First-principles data

[HISS] RhCo4Ga5 [P4/mmm], (110) surface, 4.1 Å slab: electronic DOS in a window of about ±0.2 eV centered on the Fermi energy = 0.167 states/eV per atom, spin polarization near the Fermi level = 19.21 %, maximum site-projected spin moment = 1.922 μB